Relaxed structures from a DFT study of interstitial O near the interface of SiO2 on Si(111)

They can include metastable forms and reference structures, such as a clean host or a free molecule. Learned potentials proposed many of the starting structures, and made any amorphous part.

A periodic cell (H6O86Si182), relaxed in r2SCAN:
274
Lattice="11.5491 0 0 0 13.3358 0 -0.2515 0.7446 30.4363" pbc="T T T"
Si 9.537 3.654 0.532
Si 9.486 9.845 0.507
O 9.605 11.452 0.537
Si 7.527 0.341 0.664
Si 11.427 0.424 0.738
Si 2 3.476 0.673
Si 0.067 6.865 0.688
Si 3.744 7.008 0.744
Si 1.788 10.301 0.707
Si 5.578 10.366 0.723
Si 3.754 0.37 0.788
Si 5.623 3.634 0.771
Si 7.609 6.909 0.781
Si 7.604 2.567 1.386
Si 11.493 2.63 1.425
Si 9.597 5.838 1.418
Si 1.793 12.547 1.428
Si 1.933 5.721 1.453
Si 5.654 5.849 1.497
Si 7.486 9.139 1.474
Si 11.484 9.063 1.461
Si 3.706 9.218 1.54
Si 5.659 12.553 1.526
Si 9.492 12.763 1.518
Si 3.811 2.493 1.729
Si 7.625 2.507 3.776
Si 11.467 2.529 3.803
Si 1.864 5.789 3.822
Si 9.569 5.825 3.792
Si 7.585 9.176 3.83
Si 11.447 9.15 3.814
Si 1.824 12.523 3.804
Si 9.516 12.495 3.845
Si 5.685 5.851 3.851
Si 3.746 9.183 3.879
Si 5.671 12.523 3.875
Si 3.778 2.514 4.021
Si 1.812 1.389 4.649
Si 9.54 1.4 4.593
Si 7.629 4.73 4.583
Si 11.473 4.726 4.63
Si 1.822 8.031 4.6
Si 9.519 8.049 4.599
Si 5.675 8.069 4.646
Si 3.735 11.412 4.642
Si 7.593 11.39 4.635
Si 11.457 11.385 4.594
Si 5.726 1.396 4.671
Si 3.78 4.75 4.695
Si 7.633 4.732 6.949
Si 1.825 1.38 7.008
Si 5.72 1.387 7.015
Si 9.546 1.395 6.961
Si 3.779 4.735 7.03
Si 11.476 4.728 6.983
Si 1.84 8.042 6.96
Si 5.691 8.062 7
Si 9.538 8.052 6.971
Si 3.756 11.4 7.001
Si 7.616 11.384 6.989
Si 11.462 11.383 6.957
Si 9.545 3.616 7.747
Si 3.77 0.287 7.79
Si 7.636 0.266 7.776
Si 11.447 0.262 7.777
Si 1.843 3.611 7.775
Si 5.72 3.619 7.762
Si 7.615 6.944 7.777
Si 11.468 6.949 7.767
Si 3.764 6.955 7.784
Si 1.826 10.264 7.752
Si 5.687 10.286 7.78
Si 9.544 10.274 7.769
Si 7.634 0.26 10.128
Si 11.452 0.257 10.139
Si 1.854 3.609 10.127
Si 5.733 3.613 10.11
Si 9.554 3.615 10.099
Si -0.06 6.946 10.127
Si 3.777 6.943 10.13
Si 7.624 6.944 10.144
Si 1.83 10.254 10.109
Si 5.702 10.281 10.137
Si 9.557 10.276 10.137
Si 3.779 0.28 10.157
Si -0.086 2.495 10.885
Si 3.801 2.53 10.894
Si 7.649 2.481 10.893
Si 1.863 5.825 10.925
Si 5.691 5.82 10.921
Si 9.565 5.837 10.893
Si 3.765 9.167 10.89
Si 7.632 9.175 10.926
Si 1.838 12.472 10.887
Si 5.709 12.497 10.941
Si -0.086 9.152 10.954
Si 9.529 12.488 10.966
Si -0.072 2.493 13.231
Si 7.671 2.472 13.242
Si 3.823 2.551 13.244
Si 9.591 5.835 13.241
Si 3.771 9.162 13.231
Si 1.838 12.451 13.236
Si 1.887 5.821 13.288
Si 5.693 5.805 13.283
Si -0.089 9.138 13.333
Si 7.646 9.174 13.29
Si 5.717 12.495 13.31
Si 9.511 12.492 13.342
Si 1.893 1.377 13.852
Si 7.669 4.704 13.945
Si 5.724 1.413 14.029
Si -0.044 4.706 14.038
Si 5.703 8.051 13.968
Si 3.776 11.367 14.035
Si 9.583 1.393 14.121
Si 1.877 8.04 14.067
Si 9.52 8.016 14.136
Si -0.112 11.377 14.078
Si 3.777 4.733 14.204
Si 7.599 11.359 14.204
Si 1.94 1.349 16.137
Si 7.703 4.666 16.259
Si 5.707 8.046 16.288
Si 5.728 1.421 16.373
Si 0 4.714 16.389
Si 1.902 8.04 16.422
Si 3.756 11.35 16.384
Si 11.388 11.363 16.436
Si 9.622 1.412 16.514
Si 9.493 7.943 16.53
Si 7.568 11.332 16.632
Si 3.786 4.735 16.659
Si 3.812 13.591 17.043
Si 1.784 10.28 17.104
Si 0.082 13.62 17.079
Si 1.829 3.446 17.18
Si 5.819 3.647 17.182
Si 9.627 3.685 17.238
Si 7.466 6.794 17.178
Si -0.021 6.933 17.182
Si 7.623 13.65 17.172
Si 3.869 7.055 17.338
Si 5.571 10.161 17.297
Si 9.512 10.152 17.323
H 3.762 13.632 18.523
O 6.945 6.473 18.737
O 1.672 10.319 18.736
O 0.558 13.776 18.663
O 7.438 0.548 18.796
O 1.549 2.976 18.757
O 6.172 3.881 18.79
O 9.734 3.925 18.875
O 4.157 7.446 18.944
O 5.255 9.86 18.913
O 9.593 9.896 18.968
Si 0.176 6.844 19.513
Si 1.212 1.613 19.573
Si 6.596 5.177 19.68
H 1.211 5.858 19.904
Si 4.551 8.739 19.884
O 10.254 6.304 20.037
O 8.012 11.647 20.004
O 0.61 8.306 20.129
Si 8.04 13.251 20.139
Si 9.549 4.84 20.211
Si 1.627 9.58 20.163
O 2.543 1.058 20.304
Si 8.928 10.367 20.366
O 9.545 13.773 20.359
O 7.96 4.912 20.506
O 3.15 9.202 20.547
O 0.134 1.896 20.737
O 5.354 5.383 20.708
O 7.997 9.255 21.071
O 5.541 8.519 21.171
O 1.127 10.68 21.225
O 10.059 10.745 21.436
O 7.171 13.684 21.39
Si 10.636 0.893 21.453
O 10.222 4.168 21.494
O 4.765 1.371 21.594
Si 3.165 1.433 21.74
Si -0.109 11.3 22.037
O -0.152 12.914 21.992
Si 6.723 9.202 22.072
O 2.697 2.93 22.159
Si 5.209 5.515 22.314
Si 6.071 0.885 22.397
O 9.991 1.794 22.64
O 1.386 6.845 22.637
O 6.331 10.685 22.609
O 6.631 6.117 22.765
O 3.949 6.442 22.756
Si 10.425 3.354 22.859
O 2.636 13.749 22.894
H 0.645 7.31 23.032
O 5.115 4.112 23.115
O 6.736 2.088 23.234
O 0.4 3.409 23.311
O 5.647 13.058 23.412
Si 1.973 3.37 23.547
O 7.109 8.453 23.477
Si 2.572 6.333 23.618
O 0.029 10.811 23.557
Si 6.076 11.599 23.92
O 9.615 4.057 24.045
Si 6.036 3.236 24.113
O 2.45 4.796 24.065
Si 7.02 6.955 24.077
Si 2.256 0.693 24.455
O 2.333 2.286 24.691
O 8.41 6.362 24.69
O 0.74 13.588 24.75
O 4.847 11.069 24.818
O 7.188 4.071 24.867
O 7.371 11.727 24.897
H 9.867 12.994 24.875
O 2.481 7.12 25.035
Si 0.753 10.531 24.963
O 2.329 10.861 24.958
Si 8.625 4.779 25.063
O 5.073 2.577 25.237
O 5.828 6.762 25.175
O 0.646 8.953 25.247
O 3.301 13.242 25.403
Si 3.564 11.658 25.604
Si 11.094 12.985 25.667
Si 1.538 7.897 26.087
O 0.032 11.476 26.059
Si 7.574 11.98 26.486
O 9.176 4.638 26.572
Si 5.665 6.135 26.67
Si 4.943 3.042 26.785
O 5.438 4.565 26.807
O 0.442 7.033 26.94
O 8.981 11.305 26.938
O 7.556 13.545 26.863
O 10.862 13.854 27.002
O 2.514 8.607 27.168
O 3.792 11.44 27.195
O 6.415 11.267 27.33
O 3.47 3.027 27.414
O 7.075 6.401 27.387
O 4.397 6.788 27.393
O 8.064 8.89 27.362
O 10.654 9.228 27.568
O 5.834 2.052 27.689
O 8.385 2.479 27.768
O 10.902 3.068 27.783
Si 9.221 9.958 27.788
Si 9.416 3.698 27.865
Si 7.261 1.363 27.958
Si 10.967 7.691 28.022
Si 3.784 8.115 28.044
O 4.941 9.232 28.03
Si 5.047 10.839 28.027
Si -0.138 1.561 28.091
O 1.464 1.579 28.057
O 9.545 6.922 28.14
Si 8.011 7.456 28.121
Si 2.632 2.5 28.676
O 9.234 4.421 29.309
O 9.1 10.212 29.37
O 7.286 0.8 29.47
O 10.909 1.081 29.546
O 2.015 3.761 29.523
O 0.073 7.649 29.492
O 3.331 7.796 29.546
O 5.07 11.354 29.548
O 3.529 1.523 29.617
O 7.377 7.652 29.58
H 5.229 4.35 29.721
H 1.59 10.999 29.652

A periodic cell (H6O86Si182, charge -1, net moment 1 μB), relaxed in r2SCAN:
274
Lattice="11.5491 0 0 0 13.3358 0 -0.2515 0.7446 30.4363" pbc="T T T"
Si 9.232 10.413 0.456
Si 7.583 0.237 0.644
Si 9.546 3.645 0.56
Si 11.422 0.279 0.678
Si 1.987 3.381 0.737
Si 3.794 6.929 0.742
O 10.418 9.355 0.721
Si 1.904 10.269 0.747
Si 5.53 10.338 0.685
Si 3.778 0.365 0.774
Si 5.675 3.608 0.811
Si 0.167 6.781 0.78
Si 7.639 6.891 0.847
Si 7.644 2.484 1.391
Si 11.46 2.503 1.432
Si 7.455 9.197 1.351
Si 1.836 12.517 1.436
Si 2.002 5.612 1.485
Si 9.646 5.831 1.477
Si 5.664 12.516 1.502
Si 9.509 12.508 1.46
Si 5.698 5.819 1.588
Si 0.197 8.954 1.587
Si 3.755 9.134 1.556
Si 3.848 2.462 1.748
Si 7.611 9.17 3.748
Si 7.647 2.47 3.784
Si 11.472 2.485 3.813
Si 1.892 5.754 3.85
Si 9.593 5.801 3.833
Si 1.844 12.495 3.813
Si 9.539 12.463 3.818
Si 5.693 5.817 3.92
Si 3.785 9.148 3.893
Si 11.508 9.13 3.897
Si 5.685 12.496 3.858
Si 3.796 2.477 4.04
Si 9.556 1.355 4.6
Si 7.652 4.693 4.601
Si 11.496 4.688 4.64
Si 1.876 7.99 4.639
Si 9.535 8.039 4.585
Si 5.725 8.053 4.643
Si 3.759 11.383 4.639
Si 7.612 11.363 4.607
Si 11.476 11.372 4.614
Si 1.826 1.358 4.658
Si 5.747 1.361 4.674
Si 3.792 4.706 4.735
Si 1.836 1.353 7.017
Si 5.733 1.355 7.019
Si 9.557 1.36 6.968
Si -0.056 4.695 6.992
Si 7.649 4.7 6.963
Si 1.87 8.008 6.988
Si 5.721 8.046 6.998
Si 9.546 8.036 6.962
Si 3.771 11.374 7
Si 7.632 11.357 6.97
Si 11.475 11.37 6.973
Si 3.792 4.702 7.061
Si 9.563 3.584 7.75
Si 7.649 0.234 7.773
Si 11.46 0.24 7.79
Si 3.783 0.258 7.788
Si 1.855 3.581 7.789
Si 5.738 3.586 7.768
Si 3.798 6.929 7.791
Si 7.635 6.919 7.775
Si 11.479 6.924 7.755
Si 1.842 10.239 7.75
Si 5.707 10.266 7.775
Si 9.557 10.253 7.764
Si 1.861 3.585 10.136
Si 5.745 3.586 10.112
Si 9.566 3.59 10.101
Si -0.053 6.925 10.117
Si 3.796 6.921 10.134
Si 7.636 6.923 10.141
Si 1.84 10.232 10.106
Si 5.714 10.262 10.133
Si 9.565 10.255 10.132
Si 7.642 13.568 10.126
Si 11.46 13.572 10.148
Si 3.786 0.257 10.155
Si -0.076 2.472 10.89
Si 3.811 2.505 10.889
Si 7.661 2.454 10.887
Si 1.873 5.807 10.912
Si 5.708 5.794 10.917
Si 9.575 5.815 10.884
Si -0.078 9.129 10.943
Si 3.778 9.146 10.882
Si 7.643 9.153 10.918
Si 1.848 12.448 10.883
Si 5.717 12.475 10.934
Si 9.538 12.465 10.961
Si -0.069 2.475 13.232
Si 3.826 2.532 13.236
Si 7.674 2.452 13.236
Si 9.59 5.821 13.232
Si 3.772 9.144 13.223
Si 1.838 12.432 13.23
Si 1.886 5.807 13.275
Si 5.7 5.785 13.276
Si -0.091 9.121 13.322
Si 7.648 9.158 13.281
Si 5.714 12.476 13.302
Si 9.512 12.474 13.337
Si 1.898 1.358 13.845
Si 7.674 4.684 13.94
Si 5.726 1.394 14.018
Si -0.046 4.692 14.021
Si 5.705 8.034 13.952
Si 3.775 11.348 14.027
Si 9.585 1.376 14.113
Si 1.875 8.026 14.054
Si 9.52 8 14.131
Si -0.11 11.359 14.069
Si 3.779 4.718 14.182
Si 7.597 11.343 14.19
Si 1.937 1.337 16.131
Si 7.697 4.652 16.256
Si 5.697 8.034 16.27
Si 5.721 1.407 16.36
Si -0.019 4.706 16.369
Si 1.887 8.032 16.41
Si 3.743 11.337 16.376
Si 11.379 11.355 16.429
Si 9.614 1.402 16.505
Si 9.479 7.937 16.528
Si 3.776 4.725 16.629
Si 7.552 11.323 16.614
Si 3.808 13.577 17.038
Si 1.813 3.449 17.146
Si 1.769 10.27 17.104
Si 0.072 13.615 17.067
Si 5.802 3.634 17.162
Si 9.618 3.672 17.242
Si 7.45 6.784 17.167
Si -0.035 6.921 17.171
Si 7.615 13.64 17.16
Si 3.854 7.042 17.31
Si 5.558 10.147 17.283
Si 9.494 10.155 17.31
H 3.767 13.61 18.52
O 1.504 3.008 18.729
O 6.91 6.467 18.725
O 1.649 10.313 18.741
O 0.536 13.79 18.657
O 7.428 0.542 18.787
O 6.133 3.87 18.777
O 9.726 3.904 18.888
O 4.13 7.429 18.921
O 5.238 9.842 18.901
O 9.554 9.938 18.964
Si 1.18 1.647 19.545
Si 0.151 6.825 19.501
Si 6.551 5.17 19.66
H 1.181 5.84 19.909
Si 4.528 8.716 19.859
O 10.228 6.288 20.037
O 0.584 8.288 20.118
O 7.961 11.671 20.068
Si 8.021 13.279 20.145
Si 9.511 4.829 20.211
Si 1.605 9.559 20.16
O 2.526 1.124 20.269
Si 8.893 10.386 20.368
O 9.534 13.781 20.355
O 7.917 4.899 20.482
O 3.131 9.18 20.537
O 0.11 1.928 20.72
O 5.296 5.379 20.681
O 5.524 8.478 21.141
O 7.98 9.25 21.06
O 1.105 10.641 21.245
Si 10.633 0.905 21.437
O 10.035 10.757 21.429
O 7.176 13.794 21.388
O 4.759 1.481 21.515
O 10.144 4.181 21.532
Si 3.16 1.521 21.69
O -0.137 12.921 21.942
Si 6.694 9.174 22.044
Si -0.13 11.308 22.022
O 2.697 3.014 22.132
Si 5.171 5.53 22.288
Si 6.007 0.915 22.356
O 9.999 1.79 22.647
O 1.377 6.874 22.601
O 6.272 10.65 22.564
O 6.619 6.118 22.682
O 3.923 6.465 22.773
O 2.655 13.828 22.846
Si 10.417 3.354 22.876
H 0.591 7.283 22.97
O 5.101 4.126 23.091
O 5.486 13.015 23.229
O 6.616 2.027 23.344
O 0.406 3.429 23.275
Si 1.975 3.423 23.531
O 7.079 8.435 23.458
Si 2.533 6.383 23.628
O -0.033 10.864 23.561
Si 5.982 11.614 23.825
Si 7.005 6.918 24.016
Si 5.991 3.275 24.134
O 9.664 4.024 24.123
O 2.416 4.848 24.086
Si 2.271 0.747 24.408
O 8.407 6.348 24.625
O 2.356 2.336 24.665
O 0.745 13.651 24.666
O 7.203 4.074 24.817
O 4.79 11.073 24.764
O 7.273 11.858 24.777
H 9.859 13.106 24.819
O 2.275 10.917 24.919
O 2.342 7.184 25.035
Si 0.695 10.624 24.969
Si 8.626 4.784 25.067
O 5.783 6.644 25.067
O 5.025 2.788 25.332
O 0.561 9.07 25.33
O 3.299 13.276 25.357
Si 3.526 11.685 25.567
Si 11.089 13.105 25.605
Si 1.456 7.987 26.127
O 0.008 11.606 26.053
Si 7.521 12.024 26.37
O 9.097 4.688 26.612
Si 5.715 6.234 26.641
O 8.901 11.239 26.695
O 7.588 13.574 26.818
O 10.881 0.682 26.91
Si 5.054 3.195 26.897
O 5.723 4.665 26.996
O 0.317 7.225 27.011
O 7.072 6.883 27.184
O 2.49 8.629 27.196
O 6.341 11.346 27.22
O 3.742 11.445 27.154
O 4.367 6.805 27.29
O 3.591 3.24 27.548
O 5.896 2.086 27.7
O 8.452 2.469 27.809
O 10.922 3.173 27.815
Si 7.31 1.361 27.949
O 1.527 1.723 27.913
Si 9.412 3.748 27.897
O 10.565 9.468 27.914
Si -0.075 1.664 28.034
Si 3.788 8.114 28.019
O 4.934 9.245 27.961
Si 9.173 10.314 27.995
Si 5.018 10.858 27.972
O 7.982 9.215 28.078
O 9.484 7.096 28.167
Si 10.9 7.875 28.154
Si 7.957 7.616 28.281
Si 2.668 2.573 28.68
O 9.216 4.477 29.332
O 9.017 11.319 29.257
O 7.312 0.749 29.44
O 11.037 1.067 29.469
O 3.421 7.746 29.534
O 5.039 11.345 29.5
O 3.503 1.523 29.598
O 1.985 3.76 29.565
O 0.064 7.669 29.575
O 7.253 7.287 29.678
H 1.629 10.916 29.692
H 5.258 4.371 29.765

A periodic cell (H6O86Si182, charge -1, net moment 1 μB), relaxed in r2SCAN:
274
Lattice="11.5491 0 0 0 13.3358 0 -0.2515 0.7446 30.4363" pbc="T T T"
Si 5.938 10.519 0.445
Si 9.49 3.614 0.533
O 4.661 9.559 0.622
Si 7.641 0.273 0.662
Si 11.415 0.252 0.682
Si 1.879 3.376 0.742
Si 11.529 6.891 0.75
Si 1.708 10.263 0.75
Si 9.604 10.259 0.659
Si 3.759 0.373 0.763
Si 5.628 3.597 0.819
Si 3.598 6.798 0.769
Si 7.56 6.857 0.814
Si 7.659 9.169 1.322
Si 7.617 2.502 1.425
Si 11.385 2.465 1.428
Si 1.825 12.507 1.44
Si 1.773 5.605 1.511
Si 9.55 5.8 1.457
Si 11.418 9.114 1.535
Si 9.527 12.459 1.482
Si 5.699 12.587 1.473
Si 5.596 5.821 1.57
Si 3.454 8.985 1.561
Si 3.775 2.481 1.748
Si 7.6 9.158 3.729
Si 7.616 2.47 3.806
Si 11.436 2.48 3.812
Si 9.554 5.79 3.823
Si 1.823 12.488 3.813
Si 5.677 12.481 3.831
Si 9.531 12.473 3.836
Si 1.833 5.747 3.867
Si 5.655 5.811 3.903
Si 3.73 9.136 3.876
Si 11.436 9.13 3.874
Si 3.761 2.47 4.038
Si 9.527 1.36 4.617
Si 7.612 4.694 4.604
Si 1.811 7.992 4.625
Si 9.495 8.023 4.599
Si 5.689 8.052 4.608
Si 3.742 11.374 4.619
Si 7.603 11.354 4.594
Si 11.456 11.365 4.62
Si 5.714 1.346 4.667
Si 1.793 1.352 4.657
Si 3.754 4.703 4.724
Si 11.448 4.677 4.653
Si 1.812 1.348 7.015
Si 5.707 1.348 7.013
Si 9.534 1.358 6.979
Si 7.62 4.7 6.965
Si 11.459 4.686 7.001
Si 1.83 8.008 6.977
Si 5.697 8.046 6.972
Si 9.52 8.024 6.971
Si 7.613 11.35 6.961
Si 3.756 11.369 6.985
Si 11.458 11.362 6.976
Si 3.763 4.7 7.051
Si 1.827 10.235 7.746
Si 7.625 0.226 7.769
Si 11.439 0.234 7.79
Si 3.761 0.251 7.782
Si 1.831 3.576 7.785
Si 5.709 3.581 7.76
Si 9.531 3.58 7.76
Si 3.771 6.931 7.769
Si 7.603 6.917 7.774
Si 11.453 6.915 7.762
Si 9.537 10.246 7.761
Si 5.688 10.26 7.765
Si 3.774 0.25 10.149
Si 1.848 3.579 10.132
Si 5.73 3.58 10.105
Si 9.549 3.587 10.109
Si -0.067 6.919 10.12
Si 3.782 6.918 10.117
Si 7.619 6.919 10.139
Si 1.831 10.227 10.102
Si 9.553 10.25 10.129
Si 5.704 10.256 10.125
Si 7.629 13.562 10.121
Si 11.448 13.566 10.147
Si 7.646 2.448 10.886
Si -0.088 2.467 10.886
Si 3.8 2.498 10.883
Si 1.863 5.801 10.904
Si 5.692 5.789 10.908
Si 9.561 5.814 10.888
Si -0.088 9.125 10.94
Si 3.769 9.14 10.875
Si 7.633 9.148 10.915
Si 1.838 12.443 10.879
Si 5.706 12.469 10.928
Si 9.526 12.459 10.957
Si 7.672 2.445 13.234
Si -0.07 2.471 13.228
Si 3.826 2.526 13.231
Si 9.588 5.82 13.236
Si 3.772 9.137 13.215
Si 1.838 12.428 13.225
Si 1.886 5.801 13.267
Si 5.697 5.779 13.268
Si -0.092 9.117 13.321
Si 7.649 9.152 13.278
Si 5.714 12.471 13.294
Si 9.512 12.469 13.333
Si 1.899 1.353 13.838
Si 7.672 4.678 13.935
Si 5.706 8.027 13.944
Si 5.727 1.387 14.016
Si -0.045 4.688 14.017
Si 1.876 8.018 14.046
Si 3.777 11.341 14.016
Si 9.587 1.371 14.11
Si 9.521 8 14.14
Si -0.108 11.356 14.065
Si 3.78 4.712 14.176
Si 7.598 11.338 14.182
Si 1.952 1.335 16.123
Si 7.71 4.648 16.251
Si 5.711 8.027 16.262
Si 5.736 1.399 16.36
Si -0.006 4.699 16.365
Si 1.9 8.022 16.401
Si 3.757 11.329 16.362
Si 11.397 11.355 16.424
Si 9.631 1.394 16.502
Si 9.494 7.942 16.544
Si 3.791 4.721 16.622
Si 7.564 11.316 16.604
Si 3.821 13.568 17.029
Si 1.832 3.446 17.141
Si 1.787 10.26 17.089
Si 0.095 13.613 17.07
Si 5.817 3.628 17.157
Si 9.632 3.664 17.235
Si 7.465 6.78 17.164
Si -0.02 6.913 17.172
Si 7.634 13.629 17.153
Si 3.87 7.036 17.303
Si 5.571 10.141 17.271
Si 9.513 10.169 17.317
H 3.773 13.593 18.509
O 1.539 3.005 18.726
O 6.925 6.459 18.721
O 1.684 10.294 18.726
O 0.575 13.788 18.655
O 7.463 0.516 18.782
O 6.148 3.862 18.773
O 9.742 3.895 18.881
O 4.152 7.422 18.913
O 5.255 9.838 18.89
O 9.586 10.01 18.976
Si 1.226 1.641 19.544
Si 0.171 6.818 19.502
Si 6.57 5.161 19.655
H 1.2 5.836 19.921
Si 4.554 8.709 19.851
O 10.247 6.279 20.033
O 0.605 8.284 20.112
Si 1.634 9.549 20.148
Si 9.53 4.82 20.206
O 7.984 11.698 20.165
Si 8.068 13.307 20.155
O 2.577 1.122 20.264
O 9.598 13.776 20.325
Si 8.93 10.406 20.397
O 7.937 4.89 20.476
O 3.158 9.167 20.533
O 0.166 1.919 20.728
O 5.318 5.368 20.678
O 8.023 9.233 21.036
O 5.559 8.474 21.127
O 1.138 10.645 21.218
O 7.261 0.599 21.373
Si 10.678 0.896 21.43
O 4.803 1.499 21.529
O 10.166 4.168 21.523
O 10.073 10.733 21.476
Si 3.202 1.525 21.688
Si 6.739 9.162 22.023
Si -0.079 11.299 22.031
O -0.104 12.912 21.95
O 2.712 3.014 22.119
Si 5.194 5.529 22.283
Si 6.072 0.96 22.358
O 6.346 10.644 22.541
O 10.027 1.776 22.634
O 1.414 6.958 22.648
O 6.645 6.105 22.68
O 3.954 6.476 22.757
O 2.705 13.829 22.845
Si 10.433 3.341 22.868
H 0.661 7.401 23.045
O 5.101 4.133 23.099
O 5.617 13.017 23.197
O 0.419 3.422 23.279
O 6.621 2.052 23.401
O 7.117 8.426 23.439
Si 1.991 3.429 23.517
Si 2.578 6.404 23.633
O 0.087 10.858 23.565
Si 6.1 11.618 23.802
Si 7.034 6.914 24.008
O 9.661 4.001 24.109
O 2.419 4.863 24.054
Si 5.987 3.309 24.167
Si 2.322 0.754 24.407
O 8.442 6.35 24.613
O 2.389 2.346 24.652
O 4.871 11.12 24.716
O 7.426 11.835 24.735
O 0.806 13.634 24.679
O 7.203 4.113 24.83
H 9.921 13.071 24.823
Si 0.793 10.607 24.984
O 2.372 10.911 24.994
Si 8.644 4.785 25.058
O 5.807 6.653 25.06
O 2.461 7.176 25.064
O 0.654 9.041 25.309
O 5.029 2.871 25.388
O 3.367 13.3 25.352
Si 3.637 11.716 25.569
Si 11.15 13.076 25.611
Si 1.546 7.975 26.133
O 0.07 11.576 26.056
Si 7.581 11.916 26.354
O 9.109 4.68 26.603
Si 5.765 6.316 26.653
O 6.451 10.939 26.932
O 8.999 11.311 26.863
O 7.382 13.429 26.897
O 10.93 13.986 26.915
Si 5.084 3.281 26.952
O 0.42 7.158 26.993
O 5.772 4.75 27.053
O 7.118 7.037 27.125
O 2.531 8.666 27.218
O 3.93 11.509 27.153
O 4.446 6.918 27.325
O 8.477 2.368 27.606
O 3.619 3.334 27.605
O 5.912 2.15 27.746
O 10.91 3.149 27.824
O 10.678 9.387 27.774
Si 7.291 1.337 27.933
O 1.55 1.77 27.878
Si 9.383 3.678 27.85
Si 5.203 10.857 27.928
Si -0.048 1.653 28.031
O 9.525 7.054 28.111
Si 10.958 7.807 28.091
Si 3.779 8.147 28.116
Si 9.361 10.293 28.075
Si 8.022 7.633 28.291
O 8.133 9.245 28.263
O 4.873 9.318 28.265
Si 2.662 2.623 28.684
O 9.105 4.352 29.303
O 5.654 11.626 29.274
O 9.52 11.13 29.444
O 7.41 0.838 29.456
O 11.087 1.046 29.468
O 3.48 1.554 29.597
O 1.933 3.78 29.575
O 7.271 7.219 29.643
O 3.301 7.639 29.557
O 0.04 7.656 29.561
H 1.513 10.919 29.695
H 5.23 4.348 29.771
